hexagonal ZrAuZn₄ intermetallic (space group P6/mmm) was studied in r²SCAN+SOC, where its mean density of states in a window of roughly ±0.4 eV centred on E_F equals 0.378 states/eV per atom.

A vanadium-on-chromium substitution in rhombohedral Y₂CrFe intermetallic (space group R3m) (1/7 substitution) was studied in LDA, where its mean density of states in a window of roughly ±0.4 eV centred on E_F equals 1.235 states/eV per atom.

Within LDA, monoclinic La₄Co₂Sn₅ intermetallic (space group C2/m) is found to have a mean density of states in a window of roughly ±0.4 eV centred on E_F of 0.830 states/eV per atom.

Zr substituting for Hf (14-fold site) in Hf2NiCu3Al2 (space group P3m1) (1 in 8) was studied in r2SCAN, where its mean density of states in a window of roughly ±0.4 eV centred on E_F equals 0.401 states/eV per atom.

Within LDA, a bismuth-on-arsenic substitution (Bi_As) in trigonal Zr₃Ti₃SiAs₂ (space group P31m) (1/6 substitution) is found to have a mean density of states in a window of roughly ±0.4 eV centred on E_F of 0.625 states/eV per atom.

tetragonal Fe₂CoAl₄ intermetallic (space group I4/mmm) was studied in optPBE-vdW (remark: doubtful: the average over energy may be far from the value at the Fermi level itself, and can even change the other way), where its mean density of states in a window of roughly ±0.4 eV centred on E_F equals 0.731 states/eV per atom.

Within BEEF-vdW, In substituting for Ta (7-fold site) in Ta3B4 (space group Immm) (1 in 15) is found to have a mean density of states in a window of roughly ±0.4 eV centred on E_F of 0.251 states/eV per atom.

Within HISS, cubic TiTaCr₄ intermetallic (space group F4̄3m) is found to have a mean density of states in a window of roughly ±0.4 eV centred on E_F of 0.360 states/eV per atom.

Within LDA, Y3Sc3P2As3Sb (space group Cm) is found to have a mean density of states in a window of roughly ±0.4 eV centred on E_F of 0.157 states/eV per atom.

Within r²SCAN+SOC, a lead-on-gold substitution (Pb_Au) in α-TiAu (1/16 substitution) (remark: doubtful: the average over energy may be far from the value at the Fermi level itself, and can even change the other way) is found to have a mean density of states in a window of roughly ±0.4 eV centred on E_F of 0.526 states/eV per atom.

A neutral phosphorus-site vacancy (V_P) (site 6 of 7) in trigonal Ta₃Nb₂Mo₂P₇ (tantalum niobium molybdenum phosphide) (space group P3m1) (42 atoms per supercell) was studied in HSE06, where its mean density of states in a window of roughly ±0.4 eV centred on E_F equals 0.354 states/eV per atom.

orthorhombic Mg₅AgZn₂ intermetallic (space group Fmmm) was studied in HSE06, where its mean density of states in a window of roughly ±0.4 eV centred on E_F equals 0.276 states/eV per atom.